First-principles data

BiSbTe3 (P2/m), at 1 GPa / PET-OMAD-S+D3(BJ) (machine-learned potential) / lowest optical phonon at the zone centre (negative if imaginary) 42.31 cm⁻¹
PdP₂ (C2/c) / r²SCAN / lowest optical phonon at the zone centre (negative if imaginary) 120.8 cm⁻¹ / mean lattice thermal conductivity at 300 K 40.27 W/(m K) / mean lattice thermal conductivity at 300 K with a single isotope of each element 43.25 W/(m K)
PbCd3S4 (Cm), +3% biaxial strain in the (100) plane, other dimensions held / MACE-MPA-0 (machine-learned potential) / lowest optical phonon at the zone centre (negative if imaginary) 27.99 cm⁻¹
Pb₃SnS₄ (C2/m), (001) in-plane biaxial strain of -1.5% / r²SCAN (remark: doubtful: the smearing may have much effect on the result) / lowest optical phonon at the zone centre (negative if imaginary) -44.98 cm⁻¹
CuSi₂ (P4/mmm) / rVV10 / lowest optical phonon at the zone centre (negative if imaginary) 46.96 cm⁻¹
BaMgPtGe₂ (I4̄m2) / GGA-PBEsol / lowest optical phonon at the zone centre (negative if imaginary) 61.76 cm⁻¹ / resistivity from phonons at 300 K (in the basal plane) 29.22 μΩ cm / resistivity from phonons at 300 K (along c) 33.25 μΩ cm / electron-phonon coupling constant λ 0.416 / electrons' mean free path at 300 K 6.518 nm
ScSnIO₆ (P312) / HSE / lowest optical phonon at the zone centre (negative if imaginary) 35.77 cm⁻¹
LiY2AuO2Te2 (P-4m2), +0.8% uniaxial strain along [100] / HISS / lowest optical phonon at the zone centre (negative if imaginary) 33.84 cm⁻¹
HgMg3Te4 (Amm2), +2% uniaxial strain along [001] / r²SCAN / lowest optical phonon at the zone centre (negative if imaginary) 23.55 cm⁻¹
TiNiGa (P6̄2m), (101̄0) in-plane biaxial strain of +0.5% / r²SCAN / lowest optical phonon at the zone centre (negative if imaginary) 130.5 cm⁻¹
CdHgZnS3 (P3m1) / PET-MAD-S 1.6 (machine-learned potential) / lowest optical phonon at the zone centre (negative if imaginary) 26.01 cm⁻¹ / mean lattice thermal conductivity at 300 K 1.331 W/(m K) / lattice thermal conductivity across the c axis at 300 K 1.649 W/(m K) / lattice thermal conductivity along the c axis at 300 K 0.695 W/(m K) / mean lattice thermal conductivity at 300 K with a single isotope of each element 1.348 W/(m K)
SnTeS₄ (C2/m) / rVV10 / lowest optical phonon at the zone centre (negative if imaginary) 47.07 cm⁻¹
SnSi₂Ge₃ (P3m1) / LDA / lowest optical phonon at the zone centre (negative if imaginary) 36.82 cm⁻¹
CuAg2Al (I4/mmm), on the lattice of CuAg2In / r²SCAN / lowest optical phonon at the zone centre (negative if imaginary) 47.91 cm⁻¹
BC8 Si, 4 GPa / LDA / lowest optical phonon at the zone centre (negative if imaginary) 138.4 cm⁻¹
MoSi2-type Ti₂Pd (I4/mmm), uniaxial strain ∥ [100]: -1.5% / PET-OMAD-S (machine-learned potential) / lowest optical phonon at the zone centre (negative if imaginary) 156.7 cm⁻¹
TaNb₄ (I4/mmm) / PET-OMAD-S (machine-learned potential) / lowest optical phonon at the zone centre (negative if imaginary) 62.64 cm⁻¹
Y₃Au₂In (P4/mmm) / r²SCAN / lowest optical phonon at the zone centre (negative if imaginary) 43.25 cm⁻¹
Ni3Zn3Ga (R-3m) / GGA-PBEsol / lowest optical phonon at the zone centre (negative if imaginary) 79.65 cm⁻¹ / resistivity from phonons at 300 K (in the basal plane) 15.69 μΩ cm / resistivity from phonons at 300 K (along c) 13.57 μΩ cm / electron-phonon coupling constant λ 0.244 / electrons' mean free path at 300 K 9.713 nm
MnFeAuAl₃ (I4/mmm) / PET-OMat-S (machine-learned potential) (remark: doubtful: it relaxed to a cell whose proportions differ from the given one's by over 8%) / lowest optical phonon at the zone centre (negative if imaginary) -43.39 cm⁻¹
TiNb₃C₂N₂ (P4/mmm) / PET-OMat-S (machine-learned potential) / lowest optical phonon at the zone centre (negative if imaginary) -100.9 cm⁻¹
GaB₂N₂As (P3m1), at the lattice parameters of GaB₂N₂P / rVV10 / lowest optical phonon at the zone centre (negative if imaginary) -65.56 cm⁻¹
La₆Zn₄AlIn (I4/mmm) / SevenNet-l3i5 (machine-learned potential) / lowest optical phonon at the zone centre (negative if imaginary) 43.60 cm⁻¹
Mn₆SSe₂Te₃ (Pm), at the lattice parameters of Mg₆SSe₂Te₃ / MACE-MPA-0 (machine-learned potential) / lowest optical phonon at the zone centre (negative if imaginary) 37.86 cm⁻¹